First-principles data

crystal  theory  remark  result
pseudomorphic Re film on the bare Ta-terminated θ-TaN(0001) surface  RPBE  the same calculation in r2SCAN+rVV10 missed its lab check on wetting  energy per atom to add monolayer 1 from the unstrained bulk metal (negative if it wets) 0.24 eV; energy per atom to add monolayer 2 from the unstrained bulk metal -0.15 eV; energy per atom to add monolayer 3 from the unstrained bulk metal 0.27 eV; change in surface energy from the first monolayer, against the bulk metal 0.51 J/m²; binding energy per atom of the first monolayer against free atoms (positive if bound) 6.81 eV
pseudomorphic Co on graphene  rev-vdW-DF2  the same calculation in r2SCAN+rVV10 missed its lab check on wetting  energy per atom to add monolayer 1 from the unstrained bulk metal (negative if it wets) 1.56 eV; energy per atom to add monolayer 2 from the unstrained bulk metal -0.14 eV; energy per atom to add monolayer 3 from the unstrained bulk metal 0.05 eV; change in surface energy from the first monolayer, against the bulk metal 4.75 J/m²; binding energy per atom of the first monolayer against free atoms (positive if bound) 3.61 eV
pseudomorphic Ti/Rh(100)  rev-vdW-DF2  the same calculation in r2SCAN+rVV10 missed its lab check on wetting  energy per atom to add monolayer 1 from the unstrained bulk metal (negative if it wets) -0.73 eV; energy per atom to add monolayer 2 from the unstrained bulk metal -0.06 eV; energy per atom to add monolayer 3 from the unstrained bulk metal 0.04 eV; change in surface energy from the first monolayer, against the bulk metal -1.61 J/m²; binding energy per atom of the first monolayer against free atoms (positive if bound) 6.11 eV; energy per atom to bury the first monolayer under the substrate's top layer -1.01 eV
pseudomorphic Al/Ir(110)  GGA-PBEsol  the same calculation in r2SCAN+rVV10 missed its lab check on wetting  energy per atom to add monolayer 1 from the unstrained bulk metal (negative if it wets) -2.20 eV; energy per atom to add monolayer 2 from the unstrained bulk metal -0.18 eV; energy per atom to add monolayer 3 from the unstrained bulk metal -0.20 eV; change in surface energy from the first monolayer, against the bulk metal -3.40 J/m²; binding energy per atom of the first monolayer against free atoms (positive if bound) 6.01 eV; energy per atom to bury the first monolayer under the substrate's top layer 0.66 eV